Computed values

reaction Ti(CH3CH(CH3)O)* → Ti(CH3C(CH3)O)* + H* on Al-terminated Al3Ti(110) by rev-vdW-DF2 (remark: the barrier may be too low, as DFT didn't follow the whole path) → carbon-hydrogen distance in the activated complex (bond being broken) 1.57 Å, imaginary frequency of the transition state (magnitude, rigid slab) 835 1/cm, transition-state net Bader charge of the adsorbate -0.34 e, ΔE_ZPE‡ for the forward reaction -0.18 eV
HfZrO4 (Pc), interstitial H next to interstitial O, polar orthorhombic phase, Hf and Zr in alternate (001) planes, charge -3, C1 symmetry by PBEsol at r²SCAN's lattice → d_min(H–Zr) at the defect (96-atom host supercell, 1 k-point) 1.927 Å, average distance between the defect O and its 2 neighbouring Zr atoms in a supercell of 96 lattice sites sampled at a single k-point 2.068 Å